Calculated properties

Calculations on the gas-phase electron-impact dissociative ionization e + WF₄(NH₂) → WF₃(NH₂)⁺ + F + 2e with ωB97M-V//ωB97X-D3(BJ) (remark: not checked against measurements) yield a reaction threshold energy from thermochemistry at 0 K of 13.08 eV.
With ωB97M-V//ωB97X-D3(BJ), we obtain for the OAc⁻ + Ir(OAc)₂ fragmentation channel in DEA to gaseous Ir(OAc)₃ (remark: not checked against measurements) a reaction threshold energy from thermochemistry at 0 K of 0.22 eV.
With PBE0-D3(BJ)//ωB97X-D3(BJ), we obtain for the gas-phase dissociative ionization e⁻ + CrO2F2 → CrO2F⁺ + F + 2 e⁻ (remark: not checked against measurements) a reaction threshold energy from thermochemistry at 0 K of 15.28 eV.
Calculations on the I-loss channel forming SiH₂⁻ in DEA to gaseous SiH₂I with PBE0-D3(BJ)//ωB97X-D3(BJ) (remark: not checked against measurements) yield a reaction threshold energy from thermochemistry at 0 K of 1.29 eV.